Simulation summary

Q: What does PBEsol give for Ag5Al2 (R-3m) (remark: without LO-TO splitting)?
A: The highest optical phonon frequency at Γ is 278 cm^-1.